## dissociation of adsorbed Al(C₂H₅)₃Cl into Al(C₂H₅)₃* and Cl* on Al-terminated Al₃Ta(110)
RPBE//rev-vdW-DF2 results
remark: the barrier may be too low, as DFT didn't follow the whole path
activation barrier from the adsorbed reactant: 0.41 eV

## the reaction AlH* → Al* + H* on Rh(111)
optB88-vdW//rev-vdW-DF2 results
remark: the same calculation in rev-vdW-DF2 missed its lab check; an earlier saddle may be higher
activation barrier from the adsorbed reactant: 0.17 eV